## a single Ti adatom on bare NiAl(110)
transition-state theory on RPBE with r2SCAN+rVV10's prefactor results
remark: the same calculation in r2SCAN+rVV10 missed its lab check on barriers
rate constant k$_{hop}$(25 °C) per path, second easiest direction: 320 s⁻¹
rate constant k$_{hop}$(100 °C) per path, second easiest direction: 32000 s⁻¹
rate constant k$_{hop}$(250 °C) per path, second easiest direction: 6.2e+06 s⁻¹
rate constant k$_{hop}$(400 °C) per path, second easiest direction: 1.2e+08 s⁻¹

## sodium adatom on tungsten (100)
transition-state theory on PBEsol with r2SCAN+rVV10's prefactor results
remark: the same calculation in r2SCAN+rVV10 missed its lab check on barriers
rate constant k$_{hop}$(25 °C) per path, second easiest direction: 3.2e+09 s⁻¹
rate constant k$_{hop}$(100 °C) per path, second easiest direction: 1.2e+10 s⁻¹
rate constant k$_{hop}$(250 °C) per path, second easiest direction: 5.2e+10 s⁻¹

## adsorbed Cl monomer on the p(2×2) buckled-dimer phase of clean Si(100)
transition-state theory on rev-vdW-DF2 with r2SCAN+rVV10's prefactor results
remark: the same calculation in r2SCAN+rVV10 missed its lab check on barriers; the search for paths was incomplete
rate constant k$_{hop}$(25 °C) per path, second easiest direction: 1.4e-08 s⁻¹
rate constant k$_{hop}$(100 °C) per path, second easiest direction: 0.00019 s⁻¹
rate constant k$_{hop}$(250 °C) per path, second easiest direction: 9.4 s⁻¹
rate constant k$_{hop}$(400 °C) per path, second easiest direction: 3800 s⁻¹

## a single Al adatom on Ru(10-10)
transition-state theory on r2SCAN+rVV10 with PBEsol's prefactor results
remark: this method missed its lab check on barriers; the slab's magnetism may be an artefact
rate constant k$_{hop}$(25 °C) per path, second easiest direction: 2.4e-07 s⁻¹
rate constant k$_{hop}$(100 °C) per path, second easiest direction: 0.0018 s⁻¹
rate constant k$_{hop}$(250 °C) per path, second easiest direction: 45 s⁻¹
rate constant k$_{hop}$(400 °C) per path, second easiest direction: 13000 s⁻¹